Calculated properties

formula	case	theory	remark	result
a free-standing (111) film of 5 cation layers cut from polar orthorhombic (Pca21) HfO2	polar axis c, with 3 HCl taken up on each face per 45 Å² cell	r2SCAN+rVV10	not checked against measurements; sensitive to the arrangement of H; the k-mesh can miss a band edge	ionization energy at the positive polar face 6.21 eV; ionization energy of the negative polar surface 7.90 eV; electron affinity (EA) on the face with positive polarisation charge 3.37 eV; P− surface electron affinity 5.06 eV; calculated energy band gap (counting any surface states) 2.8 eV
free-standing ZrO2 slab (parent phase: monoclinic P21/c, orientation: (011), cation layers: 8)	4 H2O(ads) per side per cell, cell area 38 Å²	r2SCAN+rVV10	the same calculation in HSE06 missed its lab check; some molecules are loosely bound and turn easily; sensitive to the arrangement of H; the k-mesh can miss a band edge	ionisation energy I from bulk E_v (mean of top and bottom faces) 5.34 eV
a free-standing (111) film of 5 cation layers cut from polar orthorhombic (Pca21) Hf0.5Zr0.5O2	polar axis c, Hf and Zr in alternate planes, in-plane lattice relaxed, with areas as cut, bare	r2SCAN+rVV10	the same calculation in HSE06 missed its lab check; the k-mesh can miss a band edge	bulk-based ionization potential (IP) of the positive polar face 6.23 eV; ionisation energy from the bulk band edge (polarisation's negative face) 8.33 eV